Simulation summary

Calculations on the gas-phase reaction BCl2(OMe) → BCl(OMe) + Cl with PBE0-D3(BJ) yield a B-L bond length in the reactant (L = leaving ligand, bound through Cl) of 1.762 Å, a Σ(Wiberg-Mayer bond orders) to the leaving ligand of 1.13, a relaxed bond force constant k_relaxed for the bond that dissociates of 328 N/m, a Bader charge of the leaving ligand in the reactant of -0.71 e and a ΔE_elec for dissociation into unrelaxed fragments of 506 kJ/mol.
Calculations on the gas-phase reaction B(CF3)Cl2 → B(CF3)Cl + Cl with PBE0-D3(BJ) yield a B-L bond length in the reactant (L = leaving ligand, bound through Cl) of 1.723 Å, a Σ(Wiberg-Mayer bond orders) to the leaving ligand of 1.29, a relaxed bond force constant k_relaxed for the bond that dissociates of 389 N/m, a Bader charge of the leaving ligand in the reactant of -0.68 e and a ΔE_elec for dissociation into unrelaxed fragments of 514 kJ/mol.